Calculated properties

Q: What does LDA give for the (100) surface plane of AlAs$_2$In$_2$N (#119) (5.9 Å thick film)?
A: The electron affinity (EA) is 4.80 eV.

Task: estimate the PBEsol result for a neutral missing Y atom in GaNiY (#62) (relative to the pure elements, supercell of 24 atoms).
Answer: formation enthalpy 3.33 eV

Task: estimate the PBEsol result for the (001) surface of BaAgI3 (C2/m) (15.2 Å film).
Answer: E$_{surf}$ 0.16 J/m²

Task: estimate the HLE17 result for RuPdGaAl (Pmmm).
Answer: DOS within ~0.4 eV of E$_F$ 0.328 states/eV per atom

Q: What does PET-OMAD-S (machine-learned potential) give for a neutral Se interstitial in ordered Cd$_{0.6}$Hg$_{0.4}$Se (#8) (relative to the pure elements, supercell of 30 atoms)?
A: The formation enthalpy is 1.35 eV.

Q: What does r2SCAN+rVV10+SOC give for the (101) surface plane of Hg$_2$SiTe$_4$ (#121) (16.7 Å thick film) (remark: doubtful: it includes the strain energy of another functional's geometry)?
A: The E$_{surf}$ is 0.26 J/m².

Task: estimate the r2SCAN result for a neutral missing F atom (site 3 of 3) in AgF$_6$FeK (#5) (supercell of 27 atoms).
Answer: maximum atom-resolved spin moment 4.104 μB

Q: What does optB88-vdW give for the (110) surface plane of NbNi (#123) (5.7 Å thick film)?
A: The DOS within ~0.2 eV of E$_F$ is 1.025 states/eV per atom.

Task: estimate the WC result for the (110) surface plane of SnZr$_2$ (#139) (13.1 Å thick film) (remark: doubtful: it includes the strain energy of another functional's geometry).
Answer: E$_{surf}$ 1.57 J/m²

Q: What does r2SCAN+D4 give for a neutral missing P atom (site 5 of 7) in Al$_2$Ga$_6$NP$_7$ (#6) (supercell of 32 atoms) (remark: doubtful)?
A: The M$_{tot}$ per cell is 0.334 μB and the maximum atom-resolved spin moment is 0.059 μB.

Task: estimate the optPBE-vdW result for the (110) surface of Ta2MoN3 (Pmc21) (8.2 Å film).
Answer: DOS within ~0.2 eV of E$_F$ 0.423 states/eV per atom

Task: estimate the LDA result for a neutral Sb-on-Te antisite (site 8 of 9) in a sheet of Bi$_2$Sb$_2$Sc$_2$Te$_9$ (supercell of 30 atoms) (remark: doubtful).
Answer: workfunction 5.45 eV

Q: What does HSE06 give for a substitutional Pd impurity at the Cu site (next to 4 Cu, 2 Fe and 8 Hf) in Cu$_3$FeHf$_4$ (#47) (1 in every 12 substituted) (remark: doubtful: the cells may differ in a second way, such as a distortion that only some of them made, so their differences needn't come from the stated change)?
A: The substitution energy is -1.50 eV.

Q: What does LDA give for a substitutional Sn impurity at the As site (site 2 of 6) in As$_6$Ga$_3$In$_4$Sb (#8) (1 in every 18 substituted) (remark: doubtful: it includes the strain energy of another functional's geometry)?
A: The substitution energy is 1.27 eV.

Q: What does r2SCAN give for Cd substituting for In in Sc3InO2 (Pmmn) (1 in 4)?
A: The DOS within ~0.4 eV of E$_F$ is 0.294 states/eV per atom.

Task: estimate the r2SCAN+D3(BJ) result for ordered MoSe$_{1.6}$Te$_{0.4}$ (#8).
Answer: mean interlayer distance 6.671 Å

Task: estimate the optB86b-vdW result for a neutral missing Ir atom in AuIr$_2$Te$_4$ (#227) (relative to the pure elements, supercell of 56 atoms) (remark: doubtful: it includes the strain energy of another functional's geometry).
Answer: formation enthalpy 1.43 eV

Q: What does HSE03 give for the (11$\bar{2}$0) surface plane of AgAuPdSn (#156) (9.2 Å thick film)?
A: The theoretical bandgap is 0.00 eV.

Q: What does BLYP give for TaW2 (P63/mmc) (remark: doubtful: it includes the strain energy of another functional's geometry)?
A: The E$_{form}$ is 0.09 eV/atom.

Task: estimate the LDA result for the (110) surface plane of MnV$_4$W$_3$ (#123) (8.5 Å thick film) (remark: doubtful: it includes the strain energy of another functional's geometry).
Answer: E$_{surf}$ 3.47 J/m²

Q: What does r2SCAN+D3(BJ)-ATM give for a substitutional Na impurity at the Sn site in Ruddlesden-Popper barium orthostannate (#139) (1 in every 5 substituted)?
A: The M$_{tot}$ per cell is 3 μB.

Q: What does r2SCAN give for a neutral Ba vacancy (7-fold site) in Ba2AgCu (P-1) (32-atom cell)?
A: The DOS within ~0.4 eV of E$_F$ is 0.707 states/eV per atom.

Task: estimate the HSE06 result for CoCuSe$_4$Ti (#74).
Answer: E$_{form}$ -0.74 eV/atom

Q: What does r2SCAN give for CuMnSe$_3$Sr (#11)?
A: The magnetic moment is 0.68 Bohr magnetons per atom.